compound, system, theory, remark, "binding energy with an adjacent zirconium vacancy, positive when binding is favorable [eV]", activation energy of the vacancy hop relative to that of Zr itself (difference in barriers minus vacancy binding) [eV]
P substituting for Zr in amorphous ZrB2, mean of the per-site values, PBEsol on r2SCAN geometries, not checked against measurements; a learned potential made the glass; some hops differ from the host atom's; sites were chosen for an easy hop of the host's atom, 0.36, -1.14